Computed values

| Formula | Symmetry | System | Theory | Result |
|---|---|---|---|---|
| wurtzite beryllium oxide | P63mc | +2% biaxial strain in the (10-10) plane | PBEsol | strain energy per atom 7.804 meV atom⁻¹; half-trace of the in-plane stress tensor (compression negative) 9.221 GPa |
| KC2O2 | C2/m | - | PBEsol | frequency of the lowest Γ-point optical mode (negative values denote imaginary frequencies) 64.52 cm^-1; average ε∞ 2.509; isotropically averaged refractive index n(λ → ∞) 1.584 |
| RbC2N2Br | C2/m | -1.5% biaxial strain in the (001) plane | PBEsol | first-shell Br bond distance (max.) 2.097 angstrom |
| stannite Cu2MnSnSe4 | I-42m | -1% biaxial strain in the (001) plane | PBEsol | total magnetic moment per atom 0.6 μ_B/atom |